Computed values

HfSnS4 [P2/m] by r2SCAN+D3(BJ)-ATM => mixing enthalpy with respect to P-3m1 HfS2 and P-3m1 SnS2 59.83 meV/atom